compound & symmetry & case & functional & remark & result & lab value \\
\hline
GeSb$_2$Se$_4$ & R-3m & - & PBE & - & average DOS within approximately ±0.2 eV of the Fermi level 0.237 states/eV per atom & - \\
Pb$_2$AlLiO$_6$ & Pmm2 & - & PBEsol & doubtful & average DOS within approximately ±0.2 eV of the Fermi level 0.165 states/eV per atom & - \\
SnNiLaH$_2$ & P6$_3$/mmc & - & LDA & - & average DOS within approximately ±0.2 eV of the Fermi level 0.368 states/eV per atom & - \\
ZnB4Pb & Pmmm & - & PBE & - & average DOS within approximately ±0.2 eV of the Fermi level 0.248 states/eV per atom & - \\
NbMoS3Se & P3m1 & - & optB88-vdW & - & average DOS within approximately ±0.2 eV of the Fermi level 0.466 states/eV per atom & - \\
Al$_2$NiRu & Cmmm & - & r2SCAN & - & average DOS within approximately ±0.2 eV of the Fermi level 0.222 states/eV per atom & - \\
ordered RuNiSi$_{0.5}$Ge$_{1.5}$ & Pm & - & PBEsol & doubtful & average DOS within approximately ±0.2 eV of the Fermi level 0.212 states/eV per atom & - \\
NiPdGeSi & Pmn2$_1$ & -2% biaxial strain in the (001) plane & PBE & - & average DOS within approximately ±0.2 eV of the Fermi level 0.286 states/eV per atom & - \\
Al$_7$Ni & Cmmm & -3% uniaxial strain along [100] & PW91 & - & average DOS within approximately ±0.2 eV of the Fermi level 0.399 states/eV per atom & - \\
NbHfP$_2$ & P-6m2 & - & PBE & - & average DOS within approximately ±0.2 eV of the Fermi level 0.424 states/eV per atom & - \\
MoReTe4 & P-6m2 & - & PBE+D3(BJ) & - & average DOS within approximately ±0.2 eV of the Fermi level 0.560 states/eV per atom; spin polarisation in the vicinity of the Fermi level 25.84 %; largest local magnetic moment (spin contribution) 0.512 μB & - \\
Pb3C2Ge & P3m1 & - & AM05 & - & average DOS within approximately ±0.2 eV of the Fermi level 0.224 states/eV per atom & - \\
PtTaTe$_4$ & P2/m & - & LAK & - & average DOS within approximately ±0.2 eV of the Fermi level 0.544 states/eV per atom & - \\
SnPbSbH & Amm2 & on the lattice of PbSnSbF & rev-vdW-DF2 & - & average DOS within approximately ±0.2 eV of the Fermi level 0.405 states/eV per atom; ⟨v$_F$⟩ 7.487 10⁵ m/s & - \\
inverse perovskite InLu$_3$N & - & - & PBE & - & average DOS within approximately ±0.2 eV of the Fermi level 0.394 states/eV per atom & - \\
PbMgLi$_2$ & Fm-3m & - & PBEsol & - & average DOS within approximately ±0.2 eV of the Fermi level 0.246 states/eV per atom; ⟨v$_F$⟩ 8.536 10⁵ m/s; modulus of rigidity (Hill average) 20.23 GPa; VRH Young's modulus 50.28 GPa; elastic modulus C$_{11}$ 41.26 GPa; elastic modulus C$_{12}$ 28.27 GPa & - \\
MnSi & P6$_3$/mmc & started as wurtzite & optB88-vdW & - & average DOS within approximately ±0.2 eV of the Fermi level 0.982 states/eV per atom; ⟨v$_F$⟩ 2.903 10⁵ m/s; spin polarisation in the vicinity of the Fermi level -7.24 %; largest local magnetic moment (spin contribution) 2.036 μB & MnSi (B20, P213): ordered moment = 0.4 μB (for Mn, approximate, low-temperature helical phase) \\
beta-PdBi$_2$ & - & - & r2SCAN+rVV10 & - & average DOS within approximately ±0.2 eV of the Fermi level 0.416 states/eV per atom; ⟨v$_F$⟩ 8.590 10⁵ m/s & - \\
Sb & Pm-3m & at 0.5 GPa & LDA & - & average DOS within approximately ±0.2 eV of the Fermi level 0.504 states/eV per atom; ⟨v$_F$⟩ 15.64 10⁵ m/s & - \\
TaSi2 & Cmcm & - & LDA & - & average DOS within approximately ±0.2 eV of the Fermi level 0.428 states/eV per atom & - \\
α-Ti & P63/mmc & -2.4% biaxial strain in the (10-10) plane, other dimensions held & PBEsol & - & average DOS within approximately ±0.2 eV of the Fermi level 1.004 states/eV per atom; ⟨v$_F$⟩ 2.706 10⁵ m/s & - \\
CdSnS3 & R3m & -3% uniaxial strain along [1-100] & PBE+D3 & - & average DOS within approximately ±0.2 eV of the Fermi level 0.256 states/eV per atom & - \\
Mo$_2$WHfN$_4$ & P2/m & +1.5% biaxial strain in the (100) plane, other dimensions held & vdW-DF-cx & - & average DOS within approximately ±0.2 eV of the Fermi level 0.457 states/eV per atom & - \\
Nb$_2$TaTiN$_4$ & P3m1 & +3% biaxial strain in the (0001) plane, other dimensions held & r2SCAN+D3(BJ) & - & average DOS within approximately ±0.2 eV of the Fermi level 0.312 states/eV per atom; energy difference ΔE with respect to the unstrained lattice 45.09 meV atom⁻¹; avg. in-plane stress (+ = tension) 21.90 GPa & - \\
Al$_5$Ta$_3$ & Pmmm & -1.2% biaxial strain in the (010) plane & BLYP & - & average DOS within approximately ±0.2 eV of the Fermi level 0.520 states/eV per atom & - \\
RuS2 & P-3m1 & - & PBE+D3(BJ) & - & average DOS within approximately ±0.2 eV of the Fermi level 1.180 states/eV per atom; ⟨v$_F$⟩ 2.460 10⁵ m/s; spin polarisation in the vicinity of the Fermi level -15.41 %; largest local magnetic moment (spin contribution) 0.347 μB; energy difference ΔE vs. the pyrite-type (Pa-3) polymorph 443.0 meV atom⁻¹ & - \\
Cu$_3$Mg$_3$As$_4$ & P-43m & - & PBEsol+D3 & - & average DOS within approximately ±0.2 eV of the Fermi level 0.496 states/eV per atom & - \\
In$_3$Na & Pm-3m & on the lattice of NaPb3 & PBE & doubtful: the k-mesh, or the interpolation on it, may be too coarse & average DOS within approximately ±0.2 eV of the Fermi level 0.537 states/eV per atom & - \\
Au$_2$Ag & Immm & - & PBE & - & average DOS within approximately ±0.2 eV of the Fermi level 0.259 states/eV per atom; ⟨v$_F$⟩ 12.24 10⁵ m/s & - \\
ZnGeN$_2$ & P-6m2 & - & PBE+D3(BJ) & - & average DOS within approximately ±0.2 eV of the Fermi level 0.403 states/eV per atom & - \\
ordered Si$_{0.5}$Ge$_{0.125}$Sn$_{0.375}$ & Cm & - & r2SCAN & - & average DOS within approximately ±0.2 eV of the Fermi level 0.014 states/eV per atom & - \\
ZrN & P6$_3$/mmc & -1% biaxial strain in the (11-20) plane & LDA & - & average DOS within approximately ±0.2 eV of the Fermi level 0.248 states/eV per atom; energy difference ΔE with respect to the unstrained lattice 4.264 meV atom⁻¹; avg. in-plane stress (+ = tension) -6.164 GPa & - \\